Calculated properties

Formula; Symmetry; Case; Theory; Remark; Average electron effective mass [m0]
TiSi2O6; C2; uniaxially strained by +2% along [010]; LAK; doubtful; 6.49
Y2Al5BN8; P3m1; -; PBE; -; 0.34